Computed values

GaAl$_2$As$_3$ (100) in No. 31, 8.0 Å film by TASK → calculated VBM–CBM gap 2.0 eV
CaPtPdGa$_2$ in No. 119, $\mathrm{Sn_{Ga}}$, 1 in 10 by DFT-HSE06 (remark: doubtful: it includes the strain energy of another functional's geometry) → substitutional energy 0.4 eV